Computed values

formula	symmetry	system	method	remark	γ$_{surf}$ [J m⁻²]
SrAl$_{2}$Te$_{4}$	P4/nbm, no. 125	(101) face, 7.7 Å film	r2SCAN+rVV10	doubtful: it includes the strain energy of another functional's geometry	0.60
TaRu3Co2Al4	Amm2	(010) surface, 8.4 Å film	r2SCAN	doubtful	2.39
Pt$_{7}$Ag$_{4}$	C2/m, no. 12	(100) face, 8.9 Å film	EAM (force field)	-	1.30
Al$_{3}$PAs$_{2}$	Imm2, no. 44	(010) face, 6.0 Å film	WC	-	0.92
ZrTiPt$_{2}$Si$_{2}$	R3m, no. 160	(11-20) face, 4.2 Å film	PBEsol	-	2.09
Ti$_{2}$MoMn$_{3}$	P4/mmm, no. 123	(110) face, 8.3 Å film	WC	doubtful: it includes the strain energy of another functional's geometry	3.08
IrAg$_{2}$Zn$_{8}$	Immm, no. 71	(001) face, 11.3 Å film	PBEsol	-	1.12
Ti4VIr3	I4/mmm	(100) surface, 6.5 Å film	HSE06	doubtful: it includes the strain energy of another functional's geometry	2.08
CuTa$_{2}$O$_{6}$	P-1, no. 2	(001) face, 5.9 Å film	r2SCAN+D3(BJ)-ATM	not the ground state	1.50
CrAl4	I4/m	(100) surface, 9.7 Å film	LDA	doubtful: it includes the strain energy of another functional's geometry	1.92
TlHfSe2Cl	P21/m	(010) surface, 11.3 Å film	r2SCAN	-	0.34
LaCoAl	P21/c	(001) surface, 10.1 Å film	r2SCAN+rVV10	-	1.48
Ag$_{2}$In$_{2}$Sn	P4/mbm, no. 127	(100) face, 4.1 Å film	MACE-MPA-0 (machine-learned potential)	-	0.55
RbK2I3	P-3m1	(11-20) surface, 12.6 Å film	r2SCAN	-	0.20
SrPdTe	I41md	(110) surface, 9.4 Å film	r2SCAN+rVV10	-	0.71
K$_{2}$TlBr$_{3}$	Immm, no. 71	(001) face, 13.9 Å film	PBEsol	-	0.23
BaNiGa$_{2}$	Cmcm, no. 63	(001) face, 14.1 Å film	r2SCAN+rVV10	doubtful: it includes the strain energy of another functional's geometry	1.06
La$_{2}$RuSi	R3m, no. 160	(11-20) face, 4.2 Å film	r2SCAN+SOC	doubtful: it includes the strain energy of another functional's geometry	0.96
Rh$_{2}$O$_{3}$(II)	-	(100) face, 10.8 Å film	HSE06	-	1.42
Ni$_{4}$Cu$_{3}$	I4/mmm, no. 139	(100) face, 4.9 Å film	PBEsol	-	2.41
Sr3In4Ga2	C2/m	(010) surface, 9.7 Å film	MACE-MPA-0 (machine-learned potential)	-	0.62
La$_{6}$In$_{2}$N	Fm-3m, no. 225	(111) face, 11.6 Å film	r2SCAN+SOC	-	0.80
Sr$_{2}$YS$_{3}$	P-3m1, no. 164	(11-20) face, 8.1 Å film	r2SCAN+D3(BJ)	-	1.15
HfCu$_{2}$Al	P6$_{3}$/mmc, no. 194	(10-10) face, 10.8 Å film	r2SCAN+SOC	doubtful: it includes the strain energy of another functional's geometry	2.48
ScCr$_{2}$Te$_{4}$	C2/m, no. 12	(110) face, 11.3 Å film	HSE12s	doubtful: it includes the strain energy of another functional's geometry	0.48
ScHfP$_{2}$	I4$_{1}$/amd, no. 141	(110) face, 5.5 Å film	r2SCAN+SOC	-	1.77
AgSn$_{2}$Bi	Cmcm, no. 63	(001) face, 8.5 Å film	PBEsol	-	0.56
RbCo$_{2}$Se$_{2}$	I4/mmm, no. 139	(101) face, 3.7 Å film	r2SCAN	doubtful: it includes the strain energy of another functional's geometry	0.43
Ti$_{2}$Co$_{2}$Cu	P4/mbm, no. 127	(100) face, 13.3 Å film	vdW-DF3-opt1	doubtful: it includes the strain energy of another functional's geometry	2.48
ScZrZn2	Cmcm	(010) surface, 9.3 Å film	HSE06	doubtful: it includes the strain energy of another functional's geometry	1.65
Ba$_{2}$MgAl$_{2}$As$_{4}$	C2/m, no. 12	(010) face, 4.0 Å film	HSE12	doubtful: it includes the strain energy of another functional's geometry	0.52
HfNi$_{3}$Zn$_{2}$	P-3m1, no. 164	(10-10) face, 10.8 Å film	BLYP	doubtful: it includes the strain energy of another functional's geometry	1.59